Computed values

1. bare (100) face of TiN, reaction C5H9O2* → C5H9O* + O* at a full inhibitor layer of pivalic acid (bound by tBuCOOH → C5H9O2* + ½ H2; 3.9 per nm²), in-plane cell area 1.78 nm²: rev-vdW-DF2//r2SCAN+rVV10 (remark: r2SCAN+rVV10 missed its lab check on layers' densities and losses) barrier height 2.03 eV
2. clean tungsten-terminated WC(0001), reaction Ru(tmm)(CO)3 → C7H5O3Ru* + H* (by C-H scission; Ru(tmm)(CO)3 = tricarbonyl(trimethylenemethane)ruthenium), in-plane cell area 0.88 nm²: RPBE//r2SCAN+rVV10 (remark: r2SCAN+rVV10 missed its lab check on barriers; the adsorbed molecule has a nearly broken bond) transition-state energy relative to the adsorbed state 0.64 eV
3. amorphous TiO<sub>2</sub> with adsorbed O-MoO<sub>2</sub>(acac)* (OH density 4.1 per nm²) from the reaction of MoO<sub>2</sub>(acac)2 with O-H* that releases acetylacetone, reaction MoO2(acac)* + H2 → (MoO2(acac)·H2)* (with its H-H bond parted), in-plane cell area 1.46 nm²: optB88-vdW//r2SCAN+rVV10 (remark: not checked against measurements; one patch of a glass that a learned potential made; the precursor's own reaction is doubtful) transition-state energy relative to the adsorbed state 2.10 eV, transition-state energy referenced to the reactants at infinite separation 1.97 eV
4. clean tungsten (110) surface, reaction Hf(MeCp)2Me2 → Hf(MeCp)Me2* + MeCp* (Hf(MeCp)2Me2 = dimethylbis(methylcyclopentadienyl)hafnium) at a full inhibitor layer of acetic acid (bound by AcOH → C2H3O2* + ½ H2; 7.4 per nm²), in-plane cell area 1.48 nm²: rev-vdW-DF2//r2SCAN+rVV10 (remark: not checked against measurements; a surface atom is drawn up, over an unknown barrier; from a constrained structure, not a true saddle; its electronic state is in doubt; the inhibitors move aside, over an unknown barrier) transition-state energy relative to the adsorbed state 9.74 eV
5. hydroxylated m-ZrO<sub>2</sub>(-111) surface (4.5 bridging OH/nm²), reaction O-H* + Ru(cymene)(chd) → O-Ru(chd)(cymene·H)* (Ru(cymene)(chd) = (1,3-cyclohexadiene)(p-cymene)ruthenium), in-plane cell area 1.33 nm²: r2SCAN+rVV10 (remark: this method missed its lab check on barriers; a lower path may exist) transition-state energy relative to the adsorbed state 1.72 eV, transition-state energy referenced to the reactants at infinite separation 0.53 eV
6. a-WO<sub>3</sub> with 4.1 OH/nm² (W native oxide model), reaction O-H* + Ru(EtCp)(dmpd) → O-Ru(dmpd)* + EtCpH (Ru(EtCp)(dmpd) = (2,4-dimethylpentadienyl)(ethylcyclopentadienyl)ruthenium), in-plane cell area 1.46 nm²: optB88-vdW//r2SCAN+rVV10 (remark: r2SCAN+rVV10 missed its lab check on barriers; one patch of a glass that a learned potential made) transition-state energy relative to the adsorbed state 0.64 eV, transition-state energy referenced to the reactants at infinite separation -0.57 eV
7. amorphous HfO<sub>2</sub> surface with an OH density of 6.7 nm⁻², reaction [C6H6N]* + Hf(OiPr)4 → OiPr* + [C6H6N]Hf(OiPr)3 (Hf(OiPr)4 = tetraisopropoxohafnium) at a full inhibitor layer of aniline (bound by aniline + OH* → C6H6N* + H2O; 4.2 per nm²), in-plane cell area 1.19 nm²: optB88-vdW//r2SCAN+rVV10 (remark: not checked against measurements; crowded by its periodic images; from a constrained structure, not a true saddle; one patch of a glass that a learned potential made) transition-state energy relative to the adsorbed state 1.72 eV
8. 4H-SiC(0001) surface with each outermost Si atom capped by a single H, reaction Si-H* + Hf(OtBu)4 → Si-OtBu* + HfH(OtBu)3 (Hf(OtBu)4 = tetrakis(tert-butoxo)hafnium), in-plane cell area 1.56 nm²: ωB97M-V//r2SCAN+rVV10 (remark: r2SCAN+rVV10 missed its lab check on barriers; a lower path may exist; on the hexagonally stacked one of this polytype's two terraces) transition-state energy relative to the adsorbed state 2.86 eV, transition-state energy referenced to the reactants at infinite separation 1.98 eV
9. Ge(100)-(2×1), with one H on each dimer atom, reaction Ge-H* + MoCl5 → Ge-MoCl4* + HCl, 1.28 nm² cell: HSE06-D3(BJ)//r2SCAN+rVV10 (remark: r2SCAN+rVV10 missed its lab check on barriers; an electron probably moves on adsorption; its electronic state is in doubt) transition-state energy relative to the adsorbed state 0.46 eV
10. amorphous Ta<sub>2</sub>O<sub>5</sub> surface with an OH density of 4.7 nm⁻², reaction Mo(MeCp)(CO)2(NO) → Mo(CO)2(NO)* + MeCp* (Mo(MeCp)(CO)2(NO) = dicarbonyl(methylcyclopentadienyl)(nitrosyl)molybdenum), in-plane cell area 1.27 nm²: optB88-vdW//r2SCAN+rVV10 (remark: r2SCAN+rVV10 missed its lab check on barriers; one patch of a glass that a learned potential made; the saddle may be that of another motion; the slab has a lower form) transition-state energy relative to the adsorbed state 1.91 eV, transition-state energy referenced to the reactants at infinite separation 0.48 eV
11. clean ruthenium (0001) surface, reaction C4H7O2* + H2O → nPrCOOH + OH* at a full inhibitor layer of butanoic acid (bound by nPrCOOH → C4H7O2* + ½ H2; 6.3 per nm²), in-plane cell area 1.57 nm²: rev-vdW-DF2//r2SCAN+rVV10 (remark: r2SCAN+rVV10 missed its lab check on layers' densities and losses; includes a rearrangement of the surface; the saddle may be that of another motion) transition-state energy relative to the adsorbed state 1.13 eV
12. disordered RuO2 layer on Ru(0001), with 3.8 OH per nm² (a model of ruthenium's native oxide), carrying the product of MoCl5 → MoCl4* + Cl*, reaction MoCl4* + H2 → MoHCl3* + HCl, in-plane cell area 1.57 nm²: r2SCAN+rVV10 (remark: not checked against measurements; a lower path may exist; a structure isn't fully relaxed; its electronic state is in doubt; one patch of a glass that a learned potential made; the precursor's own reaction is doubtful) transition-state energy relative to the adsorbed state 1.10 eV, transition-state energy referenced to the reactants at infinite separation 1.04 eV
13. amorphous MoO3 with 4.1 OH per nm² (a model of molybdenum's native oxide), carrying the product of O-H* + Ru(EtCp)2 → O-Ru(EtCp)* + EtCpH, reaction Ru(EtCp)* + H2 → RuH(EtCp)* + H* (with that H on an atom that held the fragment), in-plane cell area 1.46 nm²: rev-vdW-DF2//r2SCAN+rVV10 (remark: not checked against measurements; from a constrained structure, not a true saddle; one patch of a glass that a learned potential made; the reference surface relaxed to a lower form) transition-state energy relative to the adsorbed state 0.72 eV, transition-state energy referenced to the reactants at infinite separation 0.63 eV
14. β-Si3N4(0001) with 6.0 OH and 6.0 NH per nm², reaction Ru(C6H6)(chd) → Ru(C6H6)* + chd (Ru(C6H6)(chd) = (benzene)(1,3-cyclohexadiene)ruthenium), 1.50 nm² cell: HSE06-D3(BJ)//r2SCAN+rVV10 (remark: r2SCAN+rVV10 missed its lab check on barriers; a higher saddle may lie on the way; a lower path may exist; a structure isn't fully relaxed; the saddle covers only part of the step; the saddle may be that of another motion; the slab has a lower form) transition-state energy relative to the adsorbed state 3.62 eV, transition-state energy referenced to the reactants at infinite separation 2.83 eV
15. Si<sub>0.5</sub>Ge<sub>0.5</sub>(100) surface with each dimer's Si bearing OH and its Ge bearing H, on alternate sides of the dimer row, reaction MoOCl4 → MoOCl3* + Cl* (opening one of the surface's Si-Ge bonds), in-plane cell area 1.22 nm²: HSE06-D3(BJ)//r2SCAN+rVV10 (remark: r2SCAN+rVV10 missed its lab check on barriers; a lower path may exist; an electron probably moves on adsorption; one random arrangement of the alloy; the saddle covers only part of the step; the saddle may be that of another motion) transition-state energy relative to the adsorbed state 1.02 eV
16. α-cristobalite SiO2(101) with 4.9 Si-H per nm², reaction Si-H* + HfCp(NMe2)3 → Si-NMe2* + HfH(C5H5)(NMe2)2 (HfCp(NMe2)3 = (cyclopentadienyl)tris(dimethylamido)hafnium), 1.63 nm² cell: ωB97M-V//r2SCAN+rVV10 (remark: r2SCAN+rVV10 missed its lab check on barriers) transition-state energy relative to the adsorbed state 0.62 eV, transition-state energy referenced to the reactants at infinite separation -0.13 eV
17. amorphous Al<sub>2</sub>O<sub>3</sub> with no terminating surface groups, reaction Ru(tmm)(CO)3 → RuC7H6O3* (in which its C bonds to the surface's O; Ru(tmm)(CO)3 = tricarbonyl(trimethylenemethane)ruthenium), in-plane cell area 1.11 nm²: ωB97M-V//r2SCAN+rVV10 (remark: r2SCAN+rVV10 missed its lab check on barriers; one patch of a glass that a learned potential made; the adsorbed molecule has a nearly broken bond) transition-state energy relative to the adsorbed state 0.68 eV
18. clean copper (110) surface, reaction Ru(tmm)(CO)3 → C7H5O3Ru* + H* (by C-H scission; Ru(tmm)(CO)3 = tricarbonyl(trimethylenemethane)ruthenium), in-plane cell area 1.08 nm²: r2SCAN+rVV10 (remark: this method missed its lab check on barriers; a higher saddle may lie on the way; the adsorbed molecule has a nearly broken bond) transition-state energy relative to the adsorbed state 1.15 eV
19. clean platinum (111) surface, reaction C2H5O* + H2O → EtOH + OH* at a full inhibitor layer of ethanol (bound by EtOH → C2H5O* + ½ H2; 4.2 per nm²), in-plane cell area 1.67 nm²: optB88-vdW//r2SCAN+rVV10 (remark: r2SCAN+rVV10 missed its lab check on layers' densities and losses; other bonds change too) transition-state energy relative to the adsorbed state 1.42 eV, transition-state energy referenced to the reactants at infinite separation 0.75 eV, ΔE, separated reactants → adsorbed products -0.20 eV, overall reaction energy, separated reactants to separated products 0.65 eV, desorption energy E<sub>des</sub> of the gas-phase product 0.85 eV
20. clean rhodium (111) surface, reaction Hf(NMe2)4 → C8H23HfN4* + H* (by C-H scission; Hf(NMe2)4 = tetrakis(dimethylamido)hafnium), in-plane cell area 0.99 nm²: optB88-vdW//r2SCAN+rVV10 (remark: r2SCAN+rVV10 missed its lab check on barriers; crowded by its periodic images; its electronic state is in doubt; r2SCAN+rVV10's magnetism here may be an artefact) transition-state energy relative to the adsorbed state 0.53 eV, transition-state energy referenced to the reactants at infinite separation -2.80 eV
21. clean molybdenum (110) surface, reaction HfCp2Me2 → C12H15Hf* + H* (by C-H scission; HfCp2Me2 = bis(cyclopentadienyl)dimethylhafnium), in-plane cell area 1.12 nm²: rev-vdW-DF2//r2SCAN+rVV10 (remark: r2SCAN+rVV10 missed its lab check on barriers; a lower path may exist; other bonds change too; the adsorbed molecule has a nearly broken bond; the saddle may be that of another motion) transition-state energy relative to the adsorbed state 0.99 eV
22. AlN(0001), with NH2 on three in four of the top Al atoms and NH3 on the rest, carrying the product of Mo(cht)(CO)3 → Mo(cht)(CO)2* + CO, reaction Mo(cht)(CO)2* + H2 → MoH(CO)2(cht·H)* (and then MoC9H10O2 leaves to the gas), in-plane cell area 1.00 nm²: optB88-vdW//r2SCAN+rVV10 (remark: not checked against measurements; the polar slab has an unscreened field) transition-state energy relative to the adsorbed state 1.48 eV, transition-state energy referenced to the reactants at infinite separation 1.35 eV, ΔE, separated reactants → adsorbed products 0.20 eV, overall reaction energy, separated reactants to separated products 0.99 eV, desorption energy E<sub>des</sub> of the gas-phase product 0.79 eV
23. bare NiSi(010), in the setting Pnma, whose b is the shortest axis, reaction C4H9S* → C4H8 + SH* at a full inhibitor layer of butanethiol (bound by BuSH → C4H9S* + H*; 4.4 per nm²), 1.13 nm² cell: optB88-vdW//r2SCAN+rVV10 (remark: r2SCAN+rVV10 missed its lab check on layers' densities and losses; the slab has a lower form) barrier height 1.37 eV, E<sub>rxn</sub>, adsorbed final state 0.88 eV, reaction energy to the separated products 1.57 eV, desorption energy E<sub>des</sub> of the gas-phase product 0.69 eV
24. bare (100) face of TiC, reaction Hf(NMe2)4 → C8H23HfN4* + H* (by C-H scission; Hf(NMe2)4 = tetrakis(dimethylamido)hafnium) at a full inhibitor layer of butanethiol (bound by BuSH → C4H9S* + H*; 2.5 per nm²), less one molecule per cell,, in-plane cell area 1.21 nm²: optB88-vdW//r2SCAN+rVV10 (remark: not checked against measurements; crowded by its periodic images) transition-state energy relative to the adsorbed state 1.99 eV